We ran r2SCAN + spin-orbit coupling on RuCaO$_4$ (space group I4$_1$/amd) and found that its orbital moments (spins along c, Ru) is -0.059 μB, its orbital moments (spins along c, O) is 0.005 μB, its orbital moments (spins along a, Ru) is -0.043 μB and its orbital moments (spins along a, O) is 0.005 μB.